Compound	Space group	Case	Method	Result
monoclinic Nb3Co3AlSnSb	Cm	-	DFT (r2SCAN)	magnetic moment 0.00 μB per atom
Na3AgY4CdF18	P3	-	hybrid DFT (HSE06)	calculated bandgap energy 5.69 eV
hexagonal Rb2BeSiO4	P6_3mc	(10-10) surface	DFT (r2SCAN)	ionization potential (IP) 3.41 eV
monoclinic CsLi11TaSb3S16	P2_1	-	r²SCAN+rVV10	E_form -1.07 eV atom⁻¹